Simulation summary

r2SCAN meta-GGA run on AsSbU [P4/nmm, No. 129], neutral point defect V_Sb, 24-atom cell, from the pure elements (remark: doubtful: it includes the strain energy of another functional's geometry) finished: E_f = -0.01 eV
HSE06 hybrid DFT run on ordered In₀.₇₅Ga₀.₂₅Te₀.₂₅Se₀.₇₅, nanosheet (remark: doubtful) finished: ionization potential (IP) = 6.32 eV
DFT (PBEsol) run on Y2Sc2CSb2 [I4/mmm], neutral Y vacancy, 35-atom cell finished: electronic density of states near the Fermi level (within about 0.4 eV) = 0.632 states/eV per atom
r²SCAN+SOC run on Hf4ZrC4N [R3m] finished: electronic density of states near the Fermi level (within about 0.4 eV) = 0.141 states/eV per atom
HSE06 hybrid DFT run on (1 1 0) PtRu₂Ti₃ surface [P4/mmm, No. 123], 6.6 Å film finished: computed Eg = 0.00 eV
DFT (PBEsol) run on Ti3MoN2 [C2/m], (110) surface, 11.3 Å film finished: electronic density of states near the Fermi level (within about 0.2 eV) = 0.769 states/eV per atom
r2SCAN meta-GGA run on (0 0 1) AuCuIn surface [I4/mmm, No. 139], 6.8 Å film finished: average distance from each atom to its closest neighbor = 2.728 Å, distance between the top and bottom atomic planes of the slab = 4.201 Å, closest atom–atom distance = 2.685 Å
r2SCAN meta-GGA run on ordered InP₀.₄As₀.₂Sb₀.₄ [I4̄m2, No. 119], point defect Pb_In (next to 2 P and 2 Sb), 1 in 25 finished: a-axis length = 4.404 Å, unit-cell edge length c = 31.09 Å, volume change per atom = 1.022 %
AM05 run on RuTa₅, film with its surfaces parallel to the (010) planes, about 14 Å thick ({110} on the underlying cubic axes), with Nb for the outermost Ta finished: electronic density of states near the Fermi level (within about 0.2 eV) = 0.875 states/eV per atom
HSE06 hybrid DFT run on (112̄0) ordered In₀.₆Ga₀.₄As₀.₄Sb₀.₆ surface [R3m, No. 160], 4.4 Å film finished: computed Eg = 1.80 eV
HSE06 hybrid DFT run on V2MnBr6 [C2/m], sheet, 2 layers (remark: not the ground state) finished: largest on-site spin moment = 4.665 μ_B
DFT (PBEsol) run on GaB2P3 [P3m1], neutral P vacancy (site 6 of 6), 48-atom cell, from the pure elements finished: E_f = 4.50 eV
HSE06 hybrid DFT run on orthorhombic perovskite KNbO₃, point defect Ir_Nb, 1 in 6 (remark: doubtful: it includes the strain energy of another functional's geometry) finished: energy of substitution = 8.43 eV
vdW-DF-cx run on Sc3Cu2Zn [P4/mmm], Hg substituting for Zn, 1 in 4 (remark: doubtful: it includes the strain energy of another functional's geometry) finished: energy of substitution = -0.59 eV
TASK run on Co5NiSe8 [I-4m2] finished: electronic density of states near the Fermi level (within about 0.4 eV) = 0.602 states/eV per atom
r²SCAN+D3(BJ) run on ordered Hf₀.₇₅Ti₀.₂₅S₀.₇₅Se₁.₂₅ [Pm, No. 6], nanosheet, 1 layer finished: ionization potential (IP) = 5.92 eV